First-principles data

1. hexagonal ytterbium ruthenium boride (YbRu$_3$B$_2$) (P6/mmm): r2SCAN meta-GGA B quadrupolar coupling constant C$_Q$ (absolute value) 0.152 MHz, position of the highest-frequency peak in the boron NQR spectrum 0.076 MHz
2. tetragonal Sc-Ni-Au compound Sc$_2$Ni$_2$Au (P4/mbm): r2SCAN meta-GGA Ni quadrupolar coupling constant C$_Q$ (absolute value) 26.0 MHz, position of the highest-frequency peak in the nickel NQR spectrum 13.0 MHz
3. monoclinic BaMnSi$_2$S$_6$ (C2/c): r2SCAN meta-GGA Mn quadrupolar coupling constant C$_Q$ (absolute value) 20.4 MHz, position of the highest-frequency peak in the manganese NQR spectrum 6.10 MHz, Si-site V$_{zz}$ -3.76 ×10²¹ V/m², asymmetry parameter η of the Si EFG tensor 0.55
4. tetragonal potassium ruthenium rhodium arsenide (KRuRhAs$_2$) (I-4m2): r2SCAN meta-GGA As quadrupolar coupling constant C$_Q$ (absolute value) 46.0 MHz, position of the highest-frequency peak in the arsenic NQR spectrum 26.4 MHz
5. tetragonal lanthanum platinum gallium phosphide (La$_2$Pt$_4$GaP$_3$) (P-4m2): r2SCAN meta-GGA Ga quadrupolar coupling constant C$_Q$ (absolute value) 28.6 MHz, position of the highest-frequency peak in the gallium NQR spectrum 14.3 MHz
6. hexagonal Ti-Ni-Ir-Ga compound Ti$_3$Ni$_2$IrGa$_3$ (P-62m): r2SCAN meta-GGA Ni quadrupolar coupling constant C$_Q$ (absolute value) 14.4 MHz, position of the highest-frequency peak in the nickel NQR spectrum 7.21 MHz, Ga-site V$_{zz}$ 7.16 ×10²¹ V/m², asymmetry parameter η of the Ga EFG tensor 0.27, Ga quadrupolar coupling constant C$_Q$ (absolute value) 29.6 MHz, position of the highest-frequency peak in the gallium NQR spectrum 15.0 MHz
7. tetragonal lanthanum magnesium palladium phosphide (La$_2$MgPd$_3$P$_4$) (P-4m2): r2SCAN meta-GGA Mg quadrupolar coupling constant C$_Q$ (absolute value) 0.276 MHz, position of the highest-frequency peak in the magnesium NQR spectrum 0.083 MHz
8. TiNi4P2 (P42/mnm): r2SCAN meta-GGA Ni quadrupolar coupling constant C$_Q$ (absolute value) 10.9 MHz, position of the highest-frequency peak in the nickel NQR spectrum 5.71 MHz, P-site V$_{zz}$ -0.63 ×10²¹ V/m², asymmetry parameter η of the P EFG tensor 0.98
9. SrCaCu2O4 (I4/mmm): r2SCAN+U Ca quadrupolar coupling constant C$_Q$ (absolute value) 1.49 MHz, position of the highest-frequency peak in the calcium NQR spectrum 0.318 MHz, Cu-site V$_{zz}$ -2.95 ×10²¹ V/m², asymmetry parameter η of the Cu EFG tensor 0.00, Cu quadrupolar coupling constant C$_Q$ (absolute value) 15.7 MHz, position of the highest-frequency peak in the copper NQR spectrum 7.83 MHz
10. ScPdAs (P63mc): r2SCAN meta-GGA As quadrupolar coupling constant C$_Q$ (absolute value) 42.0 MHz, position of the highest-frequency peak in the arsenic NQR spectrum 21.0 MHz
11. Mg2InBi (P4/mmm): r2SCAN+rVV10 In quadrupolar coupling constant C$_Q$ (absolute value) 136 MHz, position of the highest-frequency peak in the indium NQR spectrum 22.6 MHz, Bi-site V$_{zz}$ -30.5 ×10²¹ V/m², asymmetry parameter η of the Bi EFG tensor 0.00, Bi quadrupolar coupling constant C$_Q$ (absolute value) 311 MHz, position of the highest-frequency peak in the bismuth NQR spectrum 51.8 MHz
12. Nb2NiPd (P4/mmm): r2SCAN meta-GGA Ni quadrupolar coupling constant C$_Q$ (absolute value) 7.84 MHz, position of the highest-frequency peak in the nickel NQR spectrum 3.92 MHz, Pd-site V$_{zz}$ -0.26 ×10²¹ V/m², asymmetry parameter η of the Pd EFG tensor 0.00, Pd quadrupolar coupling constant C$_Q$ (absolute value) 4.08 MHz, position of the highest-frequency peak in the palladium NQR spectrum 1.22 MHz